harmonic transition-state theory on rev-vdW-DF2 run on reaction Mo(PhEt)2* → Mo(cyclo[C(CHCH3)CHCHCHCHCH])(PhEt)* + H* on Mo(110) precovered with 4.6 CN per nm², 1.75 nm² cell, PhEt: ethylbenzene (remark: this method missed its lab check on clean surfaces' barriers; any barrier to entering the layer is left out) finished: log10 of the reaction probability per collision from the gas (300 °C, if the layer doesn't block it) = 0.0
scalar-relativistic LDA run on an isolated pair of neutral Na and Zr atoms, lowest electronic state found, head-on collision, by centre-of-mass energy (remark: not checked against measurements) finished: distance of closest approach (at 1 eV) = 2.040 Å, distance of closest approach (at 3 eV) = 1.817 Å, distance of closest approach (at 10 eV) = 1.528 Å, distance of closest approach (at 30 eV) = 1.257 Å, distance of closest approach (at 100 eV) = 0.942 Å, distance of closest approach (at 300 eV) = 0.696 Å
DFT-r2SCAN run on Σ5 (310)[001] symmetric tilt grain boundary in rutile SnO2 (remark: not checked against measurements) finished: grain boundary energy = 1.164 J/m², excess volume per area = 0.09 Å
RPBE run on Ni3Si (Pm-3m), Ni on Si's site paired with one Si vacancy (remark: not checked against measurements; uses lower magnetic states in which it wasn't relaxed) finished: binding energy (positive if they attract) (Si vacancy and Ni on Si's site) = 0.06 eV
transition-state theory on rev-vdW-DF2//r2SCAN+rVV10 run on otherwise clean Si(001)-(2×1) with one subsurface Ge atom directly below the reaction site, reaction BH2* → BH* + H* (decomposition of an adsorbed fragment; the group's H moves to a surface Si atom that is three or more bonds from its site, and its B atom bonds to a surface Si atom that is two bonds from its site) at the two atoms of one dimer (Si-BH2 and Si-H), in-plane supercell area 2.36 nm² (remark: r2SCAN+rVV10 missed its lab check on barriers; a spin crossing wasn't calculated; a structure isn't fully relaxed; the path was followed in a higher electronic state; the surface rearranged as it relaxed) finished: log10 of the rate constant of crossing the barrier in s⁻¹ (400 °C) = 0.7, log10 of the rate constant of crossing the barrier in s⁻¹ (600 °C) = 3.7, log10 of the rate constant of crossing the barrier in s⁻¹ (800 °C) = 5.6, log10 of the rate constant of crossing the barrier in s⁻¹ (1000 °C) = 6.9
r2SCAN on r2SCAN+rVV10 geometries run on unpassivated silicon (100) in the p(2×2) tilted-dimer structure, reacted SiI4 (split into I2Si (on Si) and 2 × I (on Si)), θ = 0.85 nm⁻² (remark: other products may be lower) finished: shift of the vacuum level by the adsorbate (relative to the adsorbate-free surface) = -0.18 eV
PBE0-D3(BJ)//ωB97X-D3(BJ) run on the gas-phase dissociative ionization e⁻ + AlH3(OH2) → AlH2(OH2)⁺ + H + 2 e⁻ (remark: not checked against measurements) finished: thermochemical threshold energy at 0 K = 9.22 eV
DFT-r2SCAN run on amorphous In-Zn-O with In:Zn = 1:3, O atom (bonded to 1 In and 4 Zn; to 1 In and 3 Zn without the defect; 3.38 Å from the defect) at an O vacancy holding one H (charge -1; as H on metal; the missing O was bonded to 1 In and 3 Zn; nearest metals Zn at 1.9 Å, Zn at 2.0 Å, Zn at 2.1 Å, In at 2.1 Å and Zn at 3.0 Å) (remark: such values missed their lab check; a learned potential made the glass; it may ionize in a larger cell; metals trap two of the electrons, and in HSE06 such forms are almost never as stable as charge +1) finished: quadrupole coupling C_Q of ¹⁷O = -1.85 MHz, field-gradient asymmetry η = 0.69